Simulation summary

At the r2SCAN+SOC level, TaNb$_{15}$C$_{8}$ [No. 8] shows a density of states within about 0.4 eV of the Fermi level of 0.359 states/eV per atom.
At the hybrid DFT (HSE06) level, tin replacing antimony (Sn$_\text{Sb}$) (site 4 of 7) in In$_{5}$Al$_{3}$PSb$_{7}$ [No. 6] (1 in every 14 substituted) shows a computed widest gap near the Fermi level of 0.265 eV and a computed gap between filled and empty levels of 0.000 eV.